With GW (G₀W₀@PBE), we obtain for Al1 B3 N4 (space group No. 187) (external pressure of 1 GPa) a calculated smallest direct gap of 4.038 eV.